Crystal; System; Theory; Remark; Shortest bond from adsorbate B to surface N [Å]
BF3/cubic TaN(100) adsorption system (bare surface, distorted); coverage 0.65 per nm², intact; vdW-DF2; "the thin slab distorts; the surface is metastable, as it has a lower form"; 1.50